Computed values

CrFeSb2 (P-3m1); optB88-vdW (remark: doubtful: it includes the strain energy of another functional's geometry); formation energy per atom 0.12 eV atom⁻¹
TaNbW2O8 (Pm); DFT (r2SCAN); mean atomic volume 11.4 Å³/atom
zinc-blende SiGe (F-43m), -1% biaxial strain in the (001) plane; PBE0; calculated smallest direct gap 3.525 eV
HfGeSi4N8 (I-4); PET-MAD-S 1.6 (machine-learned potential); mean atomic volume 10.7 Å³/atom